Calculated properties

the reaction CH3CH2OH* + F* → CH3CH2O* + HF* on Ru(0001) precovered with 11.8 F per nm² (1.02 nm² cell) was studied in RPBE//rev-vdW-DF2 (remark: it binds differently on the clean surface), where its energy of the transition state less that on the clean surface, both relative to the gas equals 1.57 eV.
Within rev-vdW-DF2, the reaction HI* → H* + I* on Mo(110) precovered with 3.6 PF3 per nm² (1.12 nm² cell) (remark: this method missed its lab check on clean surfaces' barriers; the clean surface was searched harder than the layer; the saddle is mainly another motion than the bond's breaking; the clean surface's value is doubtful) is found to have an energy of the transition state less that on the clean surface, both relative to the gas of -0.10 eV.
Within RPBE//rev-vdW-DF2, the reaction HCHO* → HCO* + H* on Rh(111) precovered with 2.5 Me-amd per nm² (1.57 nm² cell, Me-amd: N,N'-dimethylacetamidinate) (remark: the clean surface's cell may differ in width) is found to have an energy of the transition state less that on the clean surface, both relative to the gas of 0.12 eV.
the reaction Ir(CH2CHCHCH2)(Cp)* → Ir(CH2CHCHCH2)* + (Cp)* on Ir(211) precovered with 7.7 CO per nm² (1.82 nm² cell) was studied in RPBE//rev-vdW-DF2 (remark: the barrier may be too high, as the path starts above the reactants' lowest state; the clean surface was searched harder than the layer; DFT didn't follow the whole path; the clean surface's value is doubtful; it binds differently on the clean surface), where its energy of the transition state less that on the clean surface, both relative to the gas equals 5.34 eV.